Q: What does a mean-field microkinetic model on r²SCAN+rVV10//rev-vdW-DF2 (worse than guessing on published processes) give for thermal RhSi ALD (first pulse: Rh(C5H5)(C2H4)2, second pulse: Si$_3$H$_8$, substrate: Si-terminated RhSi(011), prototype: MnP, axes: b < a < c) (doses: 10 Pa for 2 s then 100 Pa for 10 s, with 5 s purges) (remark: this model missed its lab check; the model has no sink for the precursor's carbon, so any that stays limits growth; no growth of RhSi, with solid C favoured; that may be false, as this functional puts deposition too far uphill)?
A: The net growth per cycle (GPC) of Rh at 200 °C is 0.00 atoms/nm² and the net growth per cycle (GPC) of Si at 200 °C is 0.00 atoms/nm².

Q: What does a mean-field microkinetic model on optB88-vdW//rev-vdW-DF2 (worse than guessing on published processes) give for plasma-free ALD of Rh metal on Rh(111) with [RhCl(PF3)2]2 and B2H6 (doses: 10 Pa for 2 s then 100 Pa for 10 s, with 5 s purges) (remark: this model missed its lab check; saturation is unsure, as dense layers rebuild the surface; unlimited, CVD-like growth from an endless supply of gas, with solid Rh2P favoured)?
A: The net growth per cycle (GPC) of Rh at 300 °C is 74 atoms/nm² and the net growth per cycle (GPC) of Rh at 400 °C is 74 atoms/nm².